First-principles data

LDA predicts that AlV in Cmmm, No. 65 has a density of states within about 0.2 eV of the Fermi energy of 0.606 states/eV per atom and a mean Fermi velocity ⟨vF⟩ of 3.806 10⁵ m/s.
r²SCAN predicts that Cu3Sn in P63/mmc (-2% biaxial strain in the (0001) plane) (remark: doubtful) has a density of states within about 0.2 eV of the Fermi energy of 0.286 states/eV per atom and a strain energy per atom of 6.197 meV atom⁻¹.